rocksalt-structured GaN with 6.25% of its cation sites taken by Mg and 2.08% by Mo (zero stress, one Ga44Mg3MoN48 special quasirandom structure (SQS)) was studied in r2SCAN+rVV10, where its ECN of N equals 5.9 and its average length of bonds to N equals 2.106 angstrom.
zinc-blende-type GaN alloyed with Zn and W at cation fractions of 12.5% and 4.17%, respectively (zero stress, one Ga40Zn6W2N48 special quasirandom structure (SQS)) was studied in r2SCAN+rVV10, where its ECN of N equals 3.9 and its average length of bonds to N equals 1.948 angstrom.